First-principles data

According to r2SCAN meta-GGA, the complex formed by a germanium substitutional on aluminum and hydrogen in an interstitial position in sapphire (Al2O3) (charge state 0) (remark: such values missed their lab check, which had only other elements) has an initial-state Al 2p core-level binding energy shift relative to the pristine crystal, averaged over 3 atoms at 2.9 Å from the defect center (lower value of 2 inequivalent site types at that distance) of -0.03 eV, an initial-state ΔEB(Al 2p) w.r.t. perfect crystal (one atom at r = 2.9 Å from defect center, higher-valued of 2 site types at this r) of 0.12 eV and an Al 2p binding energy shift relative to defect-free bulk in the initial-state approximation (single atom 3.5 Å from the defect centre) of 0.14 eV.
At the r2SCAN meta-GGA level, interstitial Al in wurtzite AlN [P63mc] (charge +1) (remark: such values missed their lab check, which had only other elements) shows an Al 2p binding energy shift relative to defect-free bulk in the initial-state approximation (single atom 0.0 Å from the defect centre) of -0.29 eV, an Al 2p BE shift vs. the defect-free crystal in the initial-state approximation (single atom 2.4 Å from the defect centre, 3rd highest in value of 3 environments at this distance) of 0.38 eV, an initial-state chemical shift of the aluminum 2p binding energy with respect to the defect-free host, averaged over 2 atoms 2.4 Å from the defect centre (2nd of 3 environments at that distance in descending order of value) of 0.78 eV, an initial-state ΔEB(Al 2p) w.r.t. perfect crystal (mean of 2 atoms at r = 2.4 Å from defect center, highest-valued of 3 site types at this r) of 0.87 eV, an Al 2p binding energy shift relative to defect-free bulk in the initial-state approximation (single atom 2.5 Å from the defect centre) of 1.04 eV and an Al 2p binding energy shift relative to defect-free bulk in the initial-state approximation (single atom 3.5 Å from the defect centre) of 0.44 eV.